{"compound": "α-quartz SiO2(10-10) with a vicinal silanol density of 7.6 nm⁻²", "system": "etch step (*O)2SiF2 + HF(g) + H2O(g) → (*O)SiF3 + *OH + H2O(g) (HF breaking the Si-O back bond, with H2O as the proton's relay; once the site has reacted with 1 HF), supercell cross-section 1.31 nm²", "method": "transition-state theory on HSE06-D3(BJ)//r2SCAN+rVV10 with a ωB97M-V cluster correction", "remark": "r2SCAN+rVV10 missed its lab check on barriers; a lower path may exist", "log10 of the rate constant of crossing the barrier in s⁻¹ (from the adsorbed state, 25 °C)": -9.6, "log10 of the rate constant of crossing the barrier in s⁻¹ (from the adsorbed state, 250 °C)": -0.9, "log10 of the rate constant of crossing the barrier in s⁻¹ (from the adsorbed state, 600 °C)": 3.7}